Within HSE03, rhombohedral GaAlN₂ (R3̄m) (uniaxial strain ∥ [112̄0]: +2.4%) is found to have a computed band gap of 3.07 eV.
Within DFT (PBEsol), monoclinic K₂ScBiTe₄ (P2/m) is found to have an εs of 20.0.